[r2SCAN meta-GGA] Zr3Ni (P4/mmm): plasma frequency = 3.96 eV, rms Fermi velocity = 3.81 ×10⁵ m/s, resistivity times mean free path = 12.9 ×10⁻¹⁶ Ω m², lowest plasma frequency = 3.82 eV, highest plasma frequency = 4.04 eV, resistivity times mean free path along best axis = 12.7 ×10⁻¹⁶ Ω m²
[r2SCAN meta-GGA] ScZr3C2 (P-3m1): plasma frequency = 2.32 eV, rms Fermi velocity = 2.70 ×10⁵ m/s, resistivity times mean free path = 25.6 ×10⁻¹⁶ Ω m², lowest plasma frequency = 2.23 eV, highest plasma frequency = 2.51 eV, resistivity times mean free path along best axis = 22.9 ×10⁻¹⁶ Ω m²
[r2SCAN meta-GGA] Hf2Zr4Ga3C3 (C2/c): plasma frequency = 3.74 eV, rms Fermi velocity = 5.54 ×10⁵ m/s, resistivity times mean free path = 20.6 ×10⁻¹⁶ Ω m², lowest plasma frequency = 1.73 eV, highest plasma frequency = 4.42 eV, resistivity times mean free path along best axis = 15.1 ×10⁻¹⁶ Ω m²
[r2SCAN meta-GGA] Th2FeB10 (Pbam): plasma frequency = 3.22 eV, rms Fermi velocity = 4.22 ×10⁵ m/s, resistivity times mean free path = 21.3 ×10⁻¹⁶ Ω m², lowest plasma frequency = 2.75 eV, highest plasma frequency = 3.83 eV, resistivity times mean free path along best axis = 16.1 ×10⁻¹⁶ Ω m²
[r2SCAN meta-GGA] LaRh5Si2 (Immm): plasma frequency = 3.77 eV, rms Fermi velocity = 4.31 ×10⁵ m/s, resistivity times mean free path = 16.0 ×10⁻¹⁶ Ω m², lowest plasma frequency = 3.38 eV, highest plasma frequency = 4.34 eV, resistivity times mean free path along best axis = 12.9 ×10⁻¹⁶ Ω m²
[r2SCAN meta-GGA] Sr8Au2In (C2/m): plasma frequency = 1.92 eV, rms Fermi velocity = 2.81 ×10⁵ m/s, resistivity times mean free path = 41.0 ×10⁻¹⁶ Ω m², lowest plasma frequency = 1.72 eV, highest plasma frequency = 2.12 eV, resistivity times mean free path along best axis = 36.8 ×10⁻¹⁶ Ω m²
[r2SCAN meta-GGA] V3Al2 (C2/c): plasma frequency = 2.57 eV, rms Fermi velocity = 2.13 ×10⁵ m/s, resistivity times mean free path = 16.7 ×10⁻¹⁶ Ω m², lowest plasma frequency = 2.27 eV, highest plasma frequency = 2.80 eV, resistivity times mean free path along best axis = 14.2 ×10⁻¹⁶ Ω m²
[r2SCAN meta-GGA] Nb4SiB (P4/mcc): plasma frequency = 3.58 eV, rms Fermi velocity = 4.06 ×10⁵ m/s, resistivity times mean free path = 16.4 ×10⁻¹⁶ Ω m², lowest plasma frequency = 3.16 eV, highest plasma frequency = 4.29 eV, resistivity times mean free path along best axis = 11.5 ×10⁻¹⁶ Ω m²
[r2SCAN meta-GGA] Hf2V3Ru (P63/mmc): plasma frequency = 2.68 eV, rms Fermi velocity = 2.75 ×10⁵ m/s, resistivity times mean free path = 20.2 ×10⁻¹⁶ Ω m², lowest plasma frequency = 2.08 eV, highest plasma frequency = 2.94 eV, resistivity times mean free path along best axis = 16.8 ×10⁻¹⁶ Ω m²
[r2SCAN meta-GGA] TiAl3C3 (P63/mmc): plasma frequency = 3.75 eV, rms Fermi velocity = 5.40 ×10⁵ m/s, resistivity times mean free path = 19.3 ×10⁻¹⁶ Ω m², lowest plasma frequency = 0.69 eV, highest plasma frequency = 4.57 eV, resistivity times mean free path along best axis = 13.0 ×10⁻¹⁶ Ω m²
[r2SCAN meta-GGA] Mg2Pd5Cu (Pbam): plasma frequency = 4.55 eV, rms Fermi velocity = 5.19 ×10⁵ m/s, resistivity times mean free path = 14.1 ×10⁻¹⁶ Ω m², lowest plasma frequency = 4.05 eV, highest plasma frequency = 4.85 eV, resistivity times mean free path along best axis = 12.7 ×10⁻¹⁶ Ω m²
[r2SCAN meta-GGA] Ni2CuAl2 (C2/c): plasma frequency = 4.20 eV, rms Fermi velocity = 4.74 ×10⁵ m/s, resistivity times mean free path = 14.4 ×10⁻¹⁶ Ω m², lowest plasma frequency = 3.69 eV, highest plasma frequency = 4.50 eV, resistivity times mean free path along best axis = 12.9 ×10⁻¹⁶ Ω m²
[r2SCAN meta-GGA] CrNi14Zn (P4/mmm): plasma frequency = 4.26 eV, rms Fermi velocity = 2.77 ×10⁵ m/s, resistivity times mean free path = 9.48 ×10⁻¹⁶ Ω m², lowest plasma frequency = 3.64 eV, highest plasma frequency = 4.54 eV, resistivity times mean free path along best axis = 8.71 ×10⁻¹⁶ Ω m²
[r2SCAN meta-GGA] Sr3Pt7Sn2 (R-3m): plasma frequency = 3.76 eV, rms Fermi velocity = 5.87 ×10⁵ m/s, resistivity times mean free path = 21.6 ×10⁻¹⁶ Ω m², lowest plasma frequency = 2.52 eV, highest plasma frequency = 5.44 eV, resistivity times mean free path along best axis = 11.1 ×10⁻¹⁶ Ω m²
[r2SCAN meta-GGA] La4Ru2Zn (R-3m): plasma frequency = 2.65 eV, rms Fermi velocity = 3.14 ×10⁵ m/s, resistivity times mean free path = 23.3 ×10⁻¹⁶ Ω m², lowest plasma frequency = 2.51 eV, highest plasma frequency = 2.92 eV, resistivity times mean free path along best axis = 18.4 ×10⁻¹⁶ Ω m²
[r2SCAN meta-GGA] LaNi2AsN (Cmcm): plasma frequency = 3.07 eV, rms Fermi velocity = 2.70 ×10⁵ m/s, resistivity times mean free path = 15.4 ×10⁻¹⁶ Ω m², lowest plasma frequency = 2.57 eV, highest plasma frequency = 3.33 eV, resistivity times mean free path along best axis = 13.0 ×10⁻¹⁶ Ω m²
[r2SCAN meta-GGA] VFe2Ni (P4/mmm): plasma frequency = 4.25 eV, rms Fermi velocity = 3.96 ×10⁵ m/s, resistivity times mean free path = 11.9 ×10⁻¹⁶ Ω m², lowest plasma frequency = 4.14 eV, highest plasma frequency = 4.30 eV, resistivity times mean free path along best axis = 11.5 ×10⁻¹⁶ Ω m²
[r2SCAN meta-GGA] Sc5Pt4In (P4/mmm): plasma frequency = 5.53 eV, rms Fermi velocity = 6.30 ×10⁵ m/s, resistivity times mean free path = 10.7 ×10⁻¹⁶ Ω m², lowest plasma frequency = 4.35 eV, highest plasma frequency = 6.03 eV, resistivity times mean free path along best axis = 9.26 ×10⁻¹⁶ Ω m²
[r2SCAN meta-GGA] Cs2NaAu2 (C2/c): plasma frequency = 2.01 eV, rms Fermi velocity = 4.28 ×10⁵ m/s, resistivity times mean free path = 53.1 ×10⁻¹⁶ Ω m², lowest plasma frequency = 1.69 eV, highest plasma frequency = 2.37 eV, resistivity times mean free path along best axis = 39.8 ×10⁻¹⁶ Ω m²
[r2SCAN meta-GGA] TaPt8Zn2 (C2/m): plasma frequency = 3.06 eV, rms Fermi velocity = 2.84 ×10⁵ m/s, resistivity times mean free path = 16.6 ×10⁻¹⁶ Ω m², lowest plasma frequency = 2.78 eV, highest plasma frequency = 3.35 eV, resistivity times mean free path along best axis = 14.2 ×10⁻¹⁶ Ω m²
[r2SCAN meta-GGA] NiCuAs6 (C2/m): plasma frequency = 3.37 eV, rms Fermi velocity = 4.18 ×10⁵ m/s, resistivity times mean free path = 19.5 ×10⁻¹⁶ Ω m², lowest plasma frequency = 3.17 eV, highest plasma frequency = 3.51 eV, resistivity times mean free path along best axis = 17.7 ×10⁻¹⁶ Ω m²
[r2SCAN meta-GGA] Ba4Sr3Ca (C2/m): plasma frequency = 0.56 eV, rms Fermi velocity = 1.38 ×10⁵ m/s, resistivity times mean free path = 232 ×10⁻¹⁶ Ω m², lowest plasma frequency = 0.44 eV, highest plasma frequency = 0.62 eV, resistivity times mean free path along best axis = 191 ×10⁻¹⁶ Ω m²
[r2SCAN meta-GGA] Hf8Bi (I4/mmm): plasma frequency = 2.84 eV, rms Fermi velocity = 3.01 ×10⁵ m/s, resistivity times mean free path = 19.8 ×10⁻¹⁶ Ω m², lowest plasma frequency = 2.73 eV, highest plasma frequency = 2.90 eV, resistivity times mean free path along best axis = 19.1 ×10⁻¹⁶ Ω m²
[r2SCAN meta-GGA] CeRu2Al10 (Cmcm): plasma frequency = 1.25 eV, rms Fermi velocity = 2.02 ×10⁵ m/s, resistivity times mean free path = 71.4 ×10⁻¹⁶ Ω m², lowest plasma frequency = 1.17 eV, highest plasma frequency = 1.34 eV, resistivity times mean free path along best axis = 63.4 ×10⁻¹⁶ Ω m²
[r2SCAN meta-GGA] Mn2ScZrS6 (R3): plasma frequency = 1.73 eV, rms Fermi velocity = 3.29 ×10⁵ m/s, resistivity times mean free path = 56.8 ×10⁻¹⁶ Ω m², lowest plasma frequency = 1.55 eV, highest plasma frequency = 2.03 eV, resistivity times mean free path along best axis = 42.5 ×10⁻¹⁶ Ω m²
[r2SCAN meta-GGA] NbPdZn2 (P4/mmm): plasma frequency = 5.25 eV, rms Fermi velocity = 6.35 ×10⁵ m/s, resistivity times mean free path = 12.0 ×10⁻¹⁶ Ω m², lowest plasma frequency = 4.86 eV, highest plasma frequency = 5.43 eV, resistivity times mean free path along best axis = 11.1 ×10⁻¹⁶ Ω m²
[r2SCAN meta-GGA] TaW3 (Fm-3m): plasma frequency = 6.94 eV, rms Fermi velocity = 8.44 ×10⁵ m/s, resistivity times mean free path = 9.80 ×10⁻¹⁶ Ω m²
[r2SCAN meta-GGA] La2Ni3PtGe4 (P-4m2): plasma frequency = 4.27 eV, rms Fermi velocity = 4.89 ×10⁵ m/s, resistivity times mean free path = 13.9 ×10⁻¹⁶ Ω m², lowest plasma frequency = 3.38 eV, highest plasma frequency = 4.65 eV, resistivity times mean free path along best axis = 11.7 ×10⁻¹⁶ Ω m²
[r2SCAN meta-GGA] TaWAl2 (Pm): plasma frequency = 4.73 eV, rms Fermi velocity = 6.18 ×10⁵ m/s, resistivity times mean free path = 14.2 ×10⁻¹⁶ Ω m², lowest plasma frequency = 4.39 eV, highest plasma frequency = 5.25 eV, resistivity times mean free path along best axis = 11.9 ×10⁻¹⁶ Ω m²
[r2SCAN meta-GGA] ScCo5P2 (Immm): plasma frequency = 2.27 eV, rms Fermi velocity = 2.02 ×10⁵ m/s, resistivity times mean free path = 21.9 ×10⁻¹⁶ Ω m², lowest plasma frequency = 1.92 eV, highest plasma frequency = 2.67 eV, resistivity times mean free path along best axis = 18.1 ×10⁻¹⁶ Ω m²
[r2SCAN meta-GGA] Hf3CoC (Cmcm): plasma frequency = 2.00 eV, rms Fermi velocity = 2.21 ×10⁵ m/s, resistivity times mean free path = 29.6 ×10⁻¹⁶ Ω m², lowest plasma frequency = 1.46 eV, highest plasma frequency = 2.74 eV, resistivity times mean free path along best axis = 16.6 ×10⁻¹⁶ Ω m²
[r2SCAN meta-GGA] SrCa3Al8 (R3m): plasma frequency = 5.64 eV, rms Fermi velocity = 7.98 ×10⁵ m/s, resistivity times mean free path = 12.6 ×10⁻¹⁶ Ω m², lowest plasma frequency = 5.44 eV, highest plasma frequency = 5.73 eV, resistivity times mean free path along best axis = 12.2 ×10⁻¹⁶ Ω m²